Calculated properties

- reaction Co(EtCp)2(g) + 14 NH3(g) → Co(s) + 14 HCN(g) + 23 H2(g): rev-vdW-DF2 (remark: this method missed its lab check, putting depositions too far uphill) electronic contribution to the reaction energy 30.41 eV, free energy of reaction, ΔGr, at 200 °C and a partial pressure of 1 bar for each gas 11.05 eV, free energy of reaction, ΔGr, at 300 °C and a partial pressure of 1 bar for each gas 8.12 eV, free energy of reaction, ΔGr, at 400 °C and a partial pressure of 1 bar for each gas 5.13 eV